Task: estimate the r2SCAN result for Sr2Hf7O16 in R-3.
Answer: volume 13 Å³ per atom

Task: estimate the r2SCAN result for ZrNbSi in I4/mmm, No. 139.
Answer: volume 18 Å³ per atom

Task: estimate the r2SCAN result for Pt5Ag in P-3m1, No. 164.
Answer: volume 16 Å³ per atom

Task: estimate the HSE06 result for PbY2Te4 in P2/m.
Answer: volume 36 Å³ per atom

Q: What does r2SCAN give for stannite-type CuZn2InS4?
A: The volume is 20 Å³ per atom.

Q: What does HSE06+D3 give for Bi8Te3 in R-3m, No. 166?
A: The volume is 32 Å³ per atom.

Task: estimate the r2SCAN result for Lu(SeO3)F in P-1, No. 2.
Answer: volume 16 Å³ per atom

Task: estimate the r2SCAN result for Ho4Zr3O12 in P-1, No. 2.
Answer: volume 13 Å³ per atom

Task: estimate the r2SCAN result for La5Pb3C in P63/mcm.
Answer: volume 31 Å³ per atom

Q: What does rev-vdW-DF2 give for Hf2BN in Cmcm, No. 63?
A: The volume is 12 Å³ per atom.

Q: What does HSE06 give for Ba4InNbO8 in Cmmm, No. 65?
A: The volume is 16 Å³ per atom.

Q: What does r2SCAN give for full-Heusler Co2MnGa?
A: The volume is 11 Å³ per atom.

Task: estimate the r2SCAN+rVV10 result for arsenopyrite-type RuSbTe in P21/c.
Answer: volume 22 Å³ per atom

Q: What does r2SCAN give for LaNi2In2 in P4/nmm, No. 129?
A: The volume is 21 Å³ per atom.

Task: estimate the r2SCAN+rVV10 result for CaAs2O6 in P-31m, No. 162.
Answer: volume 11 Å³ per atom

Q: What does r2SCAN give for CuAu-ordered InGaSb2 in P-4m2?
A: The volume is 32 Å³ per atom.